{"formula": "gallium niobium oxide (GaNbO4)", "sg": "#65", "case": "(010) surface plane, 10.0 Å thin film", "xc": "DFT (PBEsol)", "nearest-neighbor distance averaged over all atoms [angstrom]": 1.949, "extent of the slab's atomic coordinates along the surface normal [angstrom]": 9.164, "shortest nearest-neighbor distance [angstrom]": 1.907}
{"formula": "Cr2Nb2CN", "sg": "#11", "case": "(010) surface plane, 6.1 Å thin film", "xc": "DFT (PBEsol)", "remark": "doubtful", "nearest-neighbor distance averaged over all atoms [angstrom]": 2.002, "extent of the slab's atomic coordinates along the surface normal [angstrom]": 4.653}
{"formula": "hafnium molybdenum silicide (HfMoSi)", "sg": "#62", "case": "(001) surface plane, 16.3 Å thin film", "xc": "DFT (PBEsol)", "nearest-neighbor distance averaged over all atoms [angstrom]": 2.567, "extent of the slab's atomic coordinates along the surface normal [angstrom]": 14.62, "shortest nearest-neighbor distance [angstrom]": 2.473}
{"formula": "GeSb2Te4", "sg": "R3m", "case": "sheet, 1 layer", "xc": "rev-vdW-DF2", "nearest-neighbor distance averaged over all atoms [angstrom]": 2.972, "thickness between the outermost atoms [angstrom]": 11.13, "unit-cell edge length a [angstrom]": 4.231}
{"formula": "zincblende ZnO", "case": "(110) surface plane, 8.2 Å thin film", "xc": "DFT (PBE)", "nearest-neighbor distance averaged over all atoms [angstrom]": 1.944, "extent of the slab's atomic coordinates along the surface normal [angstrom]": 6.552, "shortest nearest-neighbor distance [angstrom]": 1.875}
{"formula": "In3PAs2", "sg": "#5", "case": "(100) surface plane, 18.9 Å thin film", "xc": "DFT-LDA", "nearest-neighbor distance averaged over all atoms [angstrom]": 2.547, "extent of the slab's atomic coordinates along the surface normal [angstrom]": 17.48, "shortest nearest-neighbor distance [angstrom]": 2.492}
{"formula": "WMo3Se2Te6", "sg": "Pm", "case": "sheet, 1 layer", "xc": "PBE+D3(BJ)", "nearest-neighbor distance averaged over all atoms [angstrom]": 2.663, "thickness between the outermost atoms [angstrom]": 10.58, "unit-cell edge length a [angstrom]": 3.405, "b [angstrom]": 6.191}
{"formula": "tantalum vanadium oxide (TaVO5)", "sg": "#11", "case": "nanosheet, 1L nanosheet", "xc": "PBE+D3(BJ)", "nearest-neighbor distance averaged over all atoms [angstrom]": 1.794, "thickness between the outermost atoms [angstrom]": 7.258, "unit-cell edge length a [angstrom]": 3.748, "b [angstrom]": 6.444}
{"formula": "copper aluminum telluride (CuAlTe2)", "sg": "#166", "case": "(11-20) surface plane, 4.0 Å thin film", "xc": "DFT (PBE)", "nearest-neighbor distance averaged over all atoms [angstrom]": 2.482, "extent of the slab's atomic coordinates along the surface normal [angstrom]": 3.384, "shortest nearest-neighbor distance [angstrom]": 2.425}
{"formula": "Bi2Te2Se", "sg": "#166", "case": "nanosheet, 3 layers thick", "xc": "PBE+D3(BJ)", "nearest-neighbor distance averaged over all atoms [angstrom]": 3.055, "thickness between the outermost atoms [angstrom]": 27.07, "mean interlayer d-spacing [angstrom]": 9.919}
{"formula": "β-Ge3N4", "sg": "#176", "case": "(0001) surface plane, 7.8 Å thin film", "xc": "DFT (PBE)", "nearest-neighbor distance averaged over all atoms [angstrom]": 1.825, "extent of the slab's atomic coordinates along the surface normal [angstrom]": 6.947, "shortest nearest-neighbor distance [angstrom]": 1.757}
{"formula": "AgCuS", "sg": "Cmcm", "case": "(100) surface, 7.8 Å film", "xc": "DFT (PBEsol)", "nearest-neighbor distance averaged over all atoms [angstrom]": 2.254, "extent of the slab's atomic coordinates along the surface normal [angstrom]": 6.599, "shortest nearest-neighbor distance [angstrom]": 2.138}
{"formula": "aluminum vanadium carbide (AlVC2)", "sg": "#186", "case": "(10-10) surface plane, 5.7 Å thin film", "xc": "DFT (PBEsol)", "nearest-neighbor distance averaged over all atoms [angstrom]": 1.953, "extent of the slab's atomic coordinates along the surface normal [angstrom]": 4.754, "shortest nearest-neighbor distance [angstrom]": 1.895}
{"formula": "L11 CuNi", "sg": "#166", "case": "(11-20) surface plane, 4.9 Å thin film", "xc": "DFT (PBEsol)", "nearest-neighbor distance averaged over all atoms [angstrom]": 2.393, "extent of the slab's atomic coordinates along the surface normal [angstrom]": 3.648, "shortest nearest-neighbor distance [angstrom]": 2.369}
{"formula": "HfWN2", "sg": "P-6m2", "case": "(11-20) surface, 5.8 Å film", "xc": "DFT (PBEsol)", "nearest-neighbor distance averaged over all atoms [angstrom]": 2.079, "extent of the slab's atomic coordinates along the surface normal [angstrom]": 4.503, "shortest nearest-neighbor distance [angstrom]": 1.994}
{"formula": "VScAs2Cl2", "sg": "#6", "case": "nanosheet, 2 layers thick", "xc": "PBE+D3(BJ)", "nearest-neighbor distance averaged over all atoms [angstrom]": 2.457, "thickness between the outermost atoms [angstrom]": 11.33, "mean interlayer d-spacing [angstrom]": 6.861}